Formula, Space group, System, Method, Remark, Room-temperature resistivity [μΩ-cm]
Y2NiMg, P4/mmm, on the lattice of Y2NiZn, GGA-PBEsol, doubtful, 27
YScCSe, P-6m2, -, GGA-PBEsol, doubtful, 96
Y3HfN4, Cmmm, -, r2SCAN meta-GGA, -, 15
Li2RhIn, F-43m, -, r2SCAN meta-GGA, -, 8
Cu2SnSiP4, I-4, -, GGA-PBEsol, -, 33
Hf2Zr3MoN6, P-62m, -, r2SCAN meta-GGA, -, 52
MgCd, P4/mmm, on the lattice of PdCd, GGA-PBEsol, -, 3
In3N2As, I-4m2, -, GGA-PBEsol, doubtful, 133